r2SCAN+U predicts that CuMn2Fe3(PO4)6 in P1, No. 1 has a theoretical Eg (direct) of 0.45 eV.
DFT-r2SCAN gives K3Tb2ErO6 in C2/m, No. 12 (remark: 4f levels left out) a theoretical Eg (direct) of 4.59 eV.
DFT-HSE06 gives Li5AuO4 in C2/m, No. 12 a theoretical Eg (direct) of 3.78 eV, a theoretical Eg^SOC of 3.83 eV and a theoretical lowest direct bandgap including spin-orbit interaction of 3.83 eV.
DFT-HSE06 gives Ca2LaMoO6 in P21/c, No. 14 a theoretical Eg (direct) of 1.63 eV.